Simulation summary

crystal, space group, method, result
intermetallic ScNi2Al, Fm-3m, r²SCAN+rVV10, elongation of the Wulff polyhedron 1; Wulff shape flatness 1; average surface energy γ_avg of the Wulff particle 1.871 J/m²; formation energy of a 5 nm nanoparticle -0.412 eV/atom; sphericity of the Wulff shape 0.92
Cu2CdSiTe2S2, Fmm2, HSE06 hybrid DFT, calculated direct band gap 1.26 eV; calculated energy gap including spin-orbit interaction 1.14 eV